DFT results

cerium oxytelluride (Ce2O2Te) (I4/mmm), (103)-oriented surface, terminated by O over Ce by DFT (r2SCAN) → tensile surface stress averaged over directions 1.4 N/m